DFT results

K₃Na(SO₃)₂ (P3̄m1, no. 164) by r2SCAN => magnitude of e²qQ/h at the S site 31.8 MHz, highest S NQR frequency 15.9 MHz, Vzz at the O nucleus 12.1 ×10²¹ V/m², EFG asymmetry parameter η at the O site 0.08, magnitude of e²qQ/h at the O site 7.52 MHz, highest O NQR frequency 2.25 MHz
BiTiS₃ (Pnma, no. 62) by r2SCAN+rVV10 => 6s-projected local density of states at the Fermi level per eV per bismuth atom 0.003, 6p-projected local density of states at the Fermi level per eV per bismuth atom 0.080, 3d-projected local density of states at the Fermi level per eV per titanium atom 0.79, 3p-projected local density of states at the Fermi level per eV per sulfur atom 0.039
TaNiAs (Pnma) by r2SCAN => compression modulus 208 GPa
SrCaAg₂ (P4/mmm, no. 123) by r2SCAN => volume per atom 27 Å³/atom
CrPd₁₂Sb₃ (P4/mmm, no. 123) by r2SCAN => distance between the nearest palladium and antimony atoms 2.74 Å, distance between the nearest chromium and palladium atoms 2.78 Å, nearest-neighbour spacing d(Pd–Pd) 2.78 Å
Zr₂AuGe₂ (P4/mbm, no. 127) by r2SCAN => computed energy band gap 0.0 eV
Zr₄Co₂In₃Ga₂ (P2/m, no. 10) by r2SCAN => electron occupation of the 5p subshell per indium atom 2.2, In 5p-band center vs. EF (occupied states) -2.95 eV, electron occupation of the 4s subshell per gallium atom 1.1, Ga 4s-band center vs. EF (occupied states) -6.61 eV, electron occupation of the 4p subshell per gallium atom 2.2, Ga 4p-band center vs. EF (occupied states) -2.69 eV
LaMg₃Si₂ (C2/m, no. 12) by r2SCAN => Drude plasma energy ħΩ_p 2.09 eV, rms electron group velocity at EF 3.80 ×10⁵ m/s, ρ·λ 45.5 ×10⁻¹⁶ Ω m², plasma frequency along the direction where it is lowest 1.34 eV, Drude plasma energy (maximum over directions) 2.43 eV, figure of merit ρλ along the optimal transport axis 35.2 ×10⁻¹⁶ Ω m²
K₂RuONBr₅ (Pnma, no. 62) by r2SCAN+rVV10 => electron occupation of the 3p subshell per potassium atom 6.0, centre of gravity of the occupied K 3p states with respect to the top of the valence band -12.59 eV, electron occupation of the 4d subshell per ruthenium atom 6.5, centre of gravity of the occupied Ru 4d states with respect to the top of the valence band -2.53 eV, electron occupation of the 2p subshell per oxygen atom 3.9, centre of gravity of the occupied O 2p states with respect to the top of the valence band -7.18 eV
Zr₂Mn₃Si (P6₃/mmc, no. 194) by r2SCAN => magnitude of e²qQ/h at the Mn site 24.2 MHz, highest Mn NQR frequency 7.19 MHz, Vzz at the Si nucleus -1.58 ×10²¹ V/m², EFG asymmetry parameter η at the Si site 0.08
Tl₂CdBr₃F (Immm, no. 71) by r2SCAN+rVV10 shifted to the HSE06 gap => index of refraction for a-polarized light (589 nm) 2.13, refractive index nb at 589 nm 2.20, real part of the refractive index for E ∥ c at 589 nm 2.24
HfOsSi (P6̄2m, no. 189) by r2SCAN (remark: metallic, and in good metals electrons carry most of the heat) => K/μ 1.85, longitudinal sound velocity 5.37 km s⁻¹, transverse elastic wave velocity vt 3.01 km s⁻¹, average speed of sound 3.35 km s⁻¹, characteristic Debye temperature Θ 399 K, minimum lattice thermal conductivity κ_min 1.0 W/(m·K)
ScNi₂Sn (P6₃/mmc, no. 194) by r2SCAN => average interband dielectric loss factor ε″ over the 800–2500 nm band 18
KSnF₅ (C2/c, no. 15) by r2SCAN => electron effective mass along c 0.68 m0, electron m* (∥ b) 0.92 m0, conduction-band effective mass along the bc-plane normal 0.93 m0
Li₂NiMn₂TiO₈ (C2/m, no. 12) by r2SCAN+U => electron density-of-states effective mass 7.6 m0, Nc at 300 K 5.3e+20 cm^-3, energy separation to the next conduction band of the same spin 0.00 eV, mh 2.6 m0, density of states effective mass of holes 5.7 m0, effective density of states for holes at T = 300 K 3.4e+20 cm^-3
Ni₆AuZnN₂ (Fm3̄m, no. 225) by r2SCAN => density of states at the Fermi level with spin-orbit coupling 0.84 per eV per atom
Fe2Ni6Rh (C2/m) by r2SCAN => Drude plasma energy ħΩ_p 5.05 eV, rms electron group velocity at EF 3.99 ×10⁵ m/s, ρ·λ 11.2 ×10⁻¹⁶ Ω m², plasma frequency along the direction where it is lowest 4.64 eV, Drude plasma energy (maximum over directions) 5.51 eV, figure of merit ρλ along the optimal transport axis 9.86 ×10⁻¹⁶ Ω m²
ZrPd7Ge2 (I4/mmm) by r2SCAN => electron occupation of the 4d subshell per zirconium atom 2.7, Zr 4d-band center vs. EF (occupied states) -3.36 eV, electron occupation of the 4d subshell per palladium atom 9.3, Pd 4d-band center vs. EF (occupied states) -3.56 eV, electron occupation of the 4s subshell per germanium atom 1.4, Ge 4s-band center vs. EF (occupied states) -9.48 eV
Tl₃YSn₂Se₆ (C2/m, no. 12) by r2SCAN+rVV10 => 6s-projected local density of states at the Fermi level per eV per thallium atom 0.070, 6p-projected local density of states at the Fermi level per eV per thallium atom 0.21, 4d-projected local density of states at the Fermi level per eV per yttrium atom 0.58, 5s-projected local density of states at the Fermi level per eV per tin atom 0.79, 5p-projected local density of states at the Fermi level per eV per tin atom 0.032, 4p-projected local density of states at the Fermi level per eV per selenium atom 0.46
Sr₃Pd₇Pt₂ (R3̄m, no. 166) by r2SCAN => electron occupation of the 4d subshell per palladium atom 9.4, Pd 4d-band center vs. EF (occupied states) -2.63 eV, electron occupation of the 5d subshell per platinum atom 9.2, Pt 5d-band center vs. EF (occupied states) -2.51 eV
Nb₇P₄ (C2/m, no. 12) by r2SCAN => C_abs/V of a small sphere in water (400–700 nm) 13 μm²/μm³, C_abs/V of a small sphere in water (700–1350 nm) 4.5 μm²/μm³
Cs5KF6 (C2/m) by r2SCAN => E(VB) − E(VB−1) 0.00 eV
RbSr₂US₅ (Immm, no. 71) by r2SCAN+rVV10 => abs(m_spin) on U (SOC) 1.05 μ_B
Rb2MnI2Br4 (I4/mmm) by HSE06 => computed energy band gap 0.0 eV